Computed values

TaCoSr$_{4}$O$_{8}$ in Cmmm
functional: r2SCAN+U shifted to the HSE06 gap
refractive index along the a axis at 589 nm: 2.05
RI at 589 nm (along b): 2.09
refractive index n$_{c}$ at 589 nm: 2.05